Formula	System	Functional	Remark	Result
fcc Ir(111) / Ti-terminated C49 TiSi2(010) junction	stacking from bottom to top, 12:6 coincidence cell, strain ≤ 2.1%, close-packed rows rotated by 14° from one crystal to the next	RPBE	the same calculation in r2SCAN missed its lab check; an idealized interface	work of adhesion (between the lower Ir and the upper TiSi2) 3.60 J/m²
the hcp Ru(0001) / R-3m CaSi2(11-20) junction	listed from the bottom up, matched at 32:3 surface cells, strained by up to 1.1%, each crystal's close-packed rows turned from the last one's by 16°	GGA-PBEsol	the same calculation in r2SCAN missed its lab check; an idealized interface; a lower structure may exist	work of adhesion (between the lower Ru and the upper CaSi2) 3.37 J/m²
fcc Cu(111) / D022 Al3V(112) junction	stacking from bottom to top, 19:4 coincidence cell, strain ≤ 2%, close-packed rows rotated by 23° from one crystal to the next	RPBE	the same calculation in r2SCAN missed its lab check; an idealized interface	work of adhesion (between the lower Cu and the upper Al3V) 2.10 J/m²
interface between NaCl-type TiC(001) and fcc Rh(111)	stacking from bottom to top, 10:15 coincidence cell, strain ≤ 1%, close-packed rows rotated by 4° from one crystal to the next	GGA-PBEsol	the same calculation in r2SCAN missed its lab check; an idealized interface	work of adhesion (between the lower TiC and the upper Rh) 3.29 J/m²
face-centred cubic Rh(111) contact with a 2-atomic-layer rocksalt-structure TiN(001) interlayer	lowest layer named first, shared in-plane supercell holding 16:11:16 surface cells, peak strain 1.6%, angle between close-packed rows across the lower interface 4°, across the upper 4°, metal on both sides oriented alike	r2SCAN meta-GGA	this method missed its lab check; an idealized interface; it has moments that may be an artifact	work of adhesion (between the TiN and the upper Rh) 2.02 J/m²
fcc Cu(111) / 1 atomic plane of bcc W(110) / fcc Cu(111) junction	lowest layer named first, shared in-plane supercell holding 9:7:9 surface cells, peak strain 1.7%, angle between close-packed rows across the lower interface 7°, across the upper 7°, metal on both sides oriented alike	r2SCAN meta-GGA	this method missed its lab check; an idealized interface	work of adhesion (between the W and the upper Cu) 4.16 J/m²
the bcc Mo(110) / 4 atomic planes of bcc Ta(110) / CsCl-type NiAl(110) junction	listed from the bottom up, matched at 6:6:4 surface cells, strained by up to 2.4%, each crystal's close-packed rows turned from the last one's by 0° then 16°	r2SCAN meta-GGA	this method missed its lab check; an idealized interface; a layer is distorted or partly rebuilt	work of adhesion (between the lower Mo and the Ta) 5.95 J/m²; work of adhesion (between the Ta and the upper NiAl) 3.71 J/m²
fcc Cu(111) / 1 atomic plane of hcp Ru(0001) / fcc Cu(111) junction	lowest layer named first, shared in-plane supercell holding 13:12:13 surface cells, peak strain 1.8%, angle between close-packed rows across the lower interface 16°, across the upper 16°, metal on both sides oriented alike	RPBE	the same calculation in r2SCAN missed its lab check; an idealized interface; a layer is distorted or partly rebuilt; a lower structure may exist	work of adhesion (between the Ru and the upper Cu) 2.86 J/m²
the hcp Ru(0001) / one sheet of graphene / CsCl-type NiAl(110) junction	listed from the bottom up, matched at 15:18:8 surface cells, strained by up to 2.6%, each crystal's close-packed rows turned from the last one's by 18° then 19°, taking the sheet's zigzag rows	vdW-DF-cx	the same calculation in r2SCAN missed its lab check; an idealized interface; a lower structure may exist	work of adhesion (between the lower Ru and the graphene) 0.79 J/m²; work of adhesion (between the graphene and the upper NiAl) 0.53 J/m²
the fcc Cu(111) / Zr-terminated P6/mmm Zr4Al3(10-10) junction	listed from the bottom up, matched at 15:3 surface cells, strained by up to 2.5%, each crystal's close-packed rows turned from the last one's by 16°	RPBE	the same calculation in r2SCAN missed its lab check; an idealized interface	work of adhesion (between the lower Cu and the upper Zr4Al3) 2.31 J/m²
junction with 7 atomic layers of bcc Mo(110) sandwiched between two bcc W(110) electrodes	ordered bottom → top, strained ≤0.4%, close-packed directions in parallel	RPBE	the same calculation in r2SCAN missed its lab check; an idealized interface	work of adhesion (between the Mo and the upper W) 5.77 J/m²